Hf$_3$N (R$\bar{3}$c), (0001) slab | DFT-r2SCAN | surface energy γ: 2.33 J/m2
MnCo5Ga4 (R-3m), (10-14) surface | DFT-r2SCAN | surface energy γ: 2.11 J/m2
Fe$_2$CoGe (Pmmn), (001) slab | DFT-r2SCAN | surface energy γ: 1.33 J/m2
MnAl$_2$Si (P4$_2$nm), (001) slab, no spin | DFT-r2SCAN (remark: may be polar) | surface energy γ: 1.80 J/m2
Mo$_6$Fe$_3$NiN$_2$ (P2$_1$), (001) slab | DFT-r2SCAN | surface energy γ: 2.86 J/m2
Nb$_3$AlC (Cmcm), (130) slab | DFT-r2SCAN | surface energy γ: 2.27 J/m2
CuSn2As3 (Cc), (100) surface | r2SCAN+rVV10 | surface energy γ: 0.78 J/m2
cubic NbN, (100) slab | r2SCAN+rVV10 | surface energy γ: 1.56 J/m2